According to DFT (r2SCAN), Cd substituting for Ga (site 3 of 3) in Ga3AlNAs3 (Pmm2) (1 in 12) has a substitution energy of 0.74 eV.

According to DFT (LDA), an In substitutional on Si in PdTiSi (Pnma, No. 62) (1/8 substitution) (remark: doubtful: it includes the strain energy of another functional's geometry) has a substitution energy of 2.23 eV.

According to DFT-PBEsol, a Nb substitutional on Hf in Al3Pd4Hf (R-3m, No. 166) (1/4 substitution) has a substitution energy of 1.33 eV.

According to PET-OMat-S+D3(BJ) (machine-learned potential), a C substitutional on N in Al2Ga4N3P3 (R3, No. 146) (1/6 substitution) has a substitution energy of 2.08 eV.

According to hybrid DFT (HSE06), a Sn substitutional on Pb in PbIn2Cl2Br2 (P-1, No. 2) (1/5 substitution) (remark: doubtful: it includes the strain energy of another functional's geometry) has a substitution energy of 0.65 eV.

According to PET-OMat-S+D3(BJ) (machine-learned potential), a Hg substitutional on Al in ordered In0.4Ga0.2Al0.4As (I-4m2, No. 119) (1/6 substitution) has a substitution energy of 1.51 eV.

At the DFT (LDA) level, P substituting for Se (next to 2 Pb and 3 Sn) in PbSnSSe (Cm) (1 in 6) shows a substitution energy of 1.53 eV.

According to DFT-PBEsol, a Lu substitutional on Th in ThLa2CaN4 (I4/mmm, No. 139) (1/4 substitution) has a substitution energy of 1.24 eV.

At the DFT (r2SCAN) level, a C substitutional on B in Ir5VSc2B2 (P4/mbm, No. 127) (1/8 substitution) (remark: doubtful) shows a substitution energy of 2.66 eV.

At the DFT (LDA) level, a S substitutional on O in rutile IrO2 (1/16 substitution) (remark: doubtful: it includes the strain energy of another functional's geometry) shows a substitution energy of 2.65 eV.

According to DFT (r2SCAN), a Ni substitutional on Nb in AlB2-type NbB2 (1/8 substitution) (remark: doubtful) has a substitution energy of 2.27 eV.

According to SevenNet-0 (machine-learned potential), a F substitutional on O (site 1 of 3) in MgO (Ibam, No. 72) (1/24 substitution) has a substitution energy of -0.08 eV.

According to DFT-PBEsol, a Mn substitutional on Ti (site 2 of 2) in GaTi8C4 (C2/m, No. 12) (1/16 substitution) (remark: doubtful: it relaxed to a cell whose proportions differ from the given one's by over 8%) has a substitution energy of 1.33 eV.

According to optPBE-vdW, Cu substituting for Zn (site 6 of 7) in CdZn7Te8 (Cm) (1 in 21) (remark: doubtful: it includes the strain energy of another functional's geometry) has a substitution energy of 1.14 eV.

At the optB86b-vdW level, an Au substitutional on Ni (site 1 of 2) in Ni4CaO8 (R-3m, No. 166) (1/8 substitution) (remark: doubtful: it includes the strain energy of another functional's geometry) shows a substitution energy of 3.87 eV.

According to hybrid DFT (HSE06), Hg substituting for Cd (site 2 of 2) in Cd2GeSiP4 (I-4) (1 in 10) has a substitution energy of 0.56 eV.